Simulation summary

Formula  Symmetry  Case  Theory  Remark  Result
Lu$_6$TeO$_{12}$  R-3  -  rSCAN  -  calculated energy band gap 3.34 eV
PbMgSn$_3$Se$_2$Te$_3$  Amm2  biaxial ε$_∥$ = -0.5%, (001) plane  PET-OMat-S (machine-learned potential)  -  mean atomic volume 30.3 Å³/atom
MgCuO2  Cmme  -  PBEsol+DMFT  -  max. long-lived d moment (PM state) 0.877 Bohr magnetons; largest instantaneous d-electron local moment 0.942 Bohr magnetons
Lu$_3$AlO$_6$  Cmc2$_1$  biaxial ε$_∥$ = +1.2%, (100) plane  DFT-HSE06  -  calculated energy band gap 5.73 eV
Ti2Te3  R-3  +3% biaxial strain in the (10-10) plane  DFT-PBEsol  -  DOS within ~0.2 eV of E$_F$ 0.739 states/eV per atom; E$_{strain}$ 15.16 meV/atom; average in-plane normal stress (+ tensile, − compressive) 3.171 GPa
Co$_2$WSi$_3$  P-4m2  -  DFT-HSE06  -  calculated energy band gap 0.62 eV
C$_2$H$_6$Br$_2$SSe  P2$_1$/c  at 1 GPa  rev-vdW-DF2  -  calculated energy band gap 2.21 eV
CrPt$_4$  P-1  -  DFT-r2SCAN  -  magnetic moment per atom 0.00 μB/atom
Ba$_2$Ag$_3$Se$_2$P$_2$  I4/mmm  -  DFT-r2SCAN  -  mean atomic volume 25.8 Å³/atom
CoCuAl$_2$  Cmme  -  DFT-PBEsol  -  B$_0$ 160 GPa
C$_4$H$_5$N$_3$O$_2$  P1  at 2 GPa  rVV10  doubtful: it relaxed to a cell whose proportions differ from the given one's by over 8%  electron effective mass 2.86 m_0
Co$_4$PtPdNi$_2$  Cmmm  at 10 GPa  DFT-PBEsol  -  calculated energy band gap 0.00 eV
In2AlSb2As  Cm  -  TPSSh  -  calculated minimum direct band gap 0.704 eV
ordered CdS$_{0.2}$Te$_{0.8}$  C2/m  -  DFT-r2SCAN  -  formation energy per atom -0.44 eV atom⁻¹
Zn$_2$TiTe$_4$  I-42m  -  DFT-PBEsol  -  formation energy per atom -0.33 eV atom⁻¹
Y3Tl  Pm-3m  +1.5% biaxial strain in the (111) plane, other dimensions held  DFT-HSE06  -  calculated energy band gap 0.00 eV
Sr$_3$In$_3$Ge$_2$TaO$_{14}$  P321  -  DFT (LDA)  -  electron effective mass 0.39 m_0
TlOBr  Pmmn  at the lattice parameters of TlOCl  HSE06+D3(BJ)  -  calculated minimum direct band gap 1.873 eV
Co$_2$PdAl$_4$  Imm2  -  DFT-r2SCAN  -  mean atomic volume 13.2 Å³/atom
Nb6W  R-3  -  PET-OMAD-S (machine-learned potential)  -  c$_{44}$ 34.40 GPa; isotropic Poisson ratio (VRH) 0.416; polycrystalline longitudinal elastic wave velocity v$_l$ 4.437 km/s; polycrystalline shear wave velocity 1.686 km/s; Debye temperature Θ$_D$ from the average sound velocity 220.5 K
Ga5C3N  P63mc  -  DFT-r2SCAN  -  B$_0$ 154 GPa
Pd$_4$CuNiIn$_6$  I4/mmm  -  DFT-PBEsol  -  B$_0$ 131 GPa
Cu$_2$InSn  Amm2  -  DFT (LDA)  doubtful: it includes the strain energy of another functional's geometry  relative energy vs. the Pmmn polymorph -2.82 meV/atom
Ru$_3$ZnGe$_2$  P4/mmm  at 9 GPa  DFT-PBEsol  -  DOS within ~0.2 eV of E$_F$ 0.685 states/eV per atom
GaPbBi2  Fm-3m  -  DFT-PBEsol  -  formation energy per atom 0.11 eV atom⁻¹
Al$_2$Ti$_2$O$_7$  C2/c  -  HSE06+BSE  -  exciton binding energy (lowest direct state) 1.554 eV; energy of the first bright exciton 3.921 eV; n at 589 nm including e–h interaction 2.031
CaPt6B2  P6/mmm  at 3 GPa  PBEsol+SOC  -  DOS within ~0.2 eV of E$_F$ 0.307 states/eV per atom
In$_2$Ge  Fm-3m  -  DFT-r2SCAN  without LO-TO splitting  highest Γ-point phonon frequency 117 cm⁻¹
Eu$_2$H$_3$I  P-3m1  -  DFT-HSE06  without LO-TO splitting  highest Γ-point phonon frequency 971 cm⁻¹
CuGaSTe  R3m  -  HSE06+D3(BJ)  -  calculated minimum direct band gap 1.319 eV
Cu$_3$AgO$_4$  P2  -  DFT-PBEsol  -  formation energy per atom -0.47 eV atom⁻¹
TiMnCoPt  Pmmm  -  DFT-r2SCAN  doubtful: it relaxed to a cell whose proportions differ from the given one's by over 8%  DOS within ~0.2 eV of E$_F$ 0.527 states/eV per atom; average Fermi velocity 3.726 10⁵ m/s; spin polarization near E$_F$ -59.47 %; G$_H$ 66.26 GPa; polycrystalline Young's modulus (Hill) 174.8 GPa; maximum atom-resolved spin moment 3.611 Bohr magnetons